| crystal | space group | functional | volume-normalised absorption cross-section of a small spherical particle in water over 400–700 nm [μm²/μm³] | volume-normalised absorption cross-section of a small spherical particle in water over 700–1350 nm [μm²/μm³] |
|---|---|---|---|---|
| hexagonal Pd$_{2}$Ba$_{2}$SbAs | P$\bar{6}$m2 | r2SCAN+rVV10 | 30 | 7.3 |
| Ca2NiAu3Al4 | P-4m2 | r2SCAN meta-GGA | 23 | 4.6 |